{"formula": "CaCr2F10", "sg": "C2", "xc": "PBE+U", "unit-cell parameter a [Å]": 9.044, "lattice parameter b [Å]": 6.550, "c-axis lattice parameter [Å]": 7.572, "∠(a, c) of the conventional cell [deg]": 115.3}
{"formula": "PbSi5C5Sn", "sg": "P3m1", "xc": "PET-OMat-S (machine-learned potential)", "volume [A^3/atom]": 14.2}
{"formula": "rutile germania", "sg": "P42/mnm", "xc": "LAK", "m_e* [mₑ]": 0.25}
{"formula": "Mo4SSe7", "sg": "Pm", "case": "(001) plane strained biaxially by +3%, remaining dimensions unchanged", "xc": "DFT-LDA", "directionally averaged hole effective mass (harmonic mean) [mₑ]": 0.795}
{"formula": "B2 YMg", "sg": "Pm-3m", "xc": "DFT (PBEsol)", "bulk modulus B [GPa]": 43, "lab value": "bulk modulus = 42 GPa (Voigt average from measured stiffnesses)"}
{"formula": "V4BiO10", "sg": "C2/m", "xc": "DFT (r2SCAN)", "calculated k-mesh bandgap (can be wider than the actual bandgap, values under 0.1 eV given as 0) [eV]": 0.00}
{"formula": "andalusite (Al2SiO5)", "xc": "DFT (PBE)", "m_e* [mₑ]": 0.43}
{"formula": "In5GaSb6", "sg": "Pm", "case": "ε_[010] = +1.2%, uniaxial", "xc": "DFT (PBEsol)", "unit-cell parameter a [Å]": 7.845, "lattice parameter b [Å]": 4.639, "c-axis lattice parameter [Å]": 11.15, "density [g/cm^3]": 5.624, "average nearest-neighbor distance ⟨d_NN⟩ [Å]": 2.769, "smallest first-neighbour distance of indium [Å]": 2.802}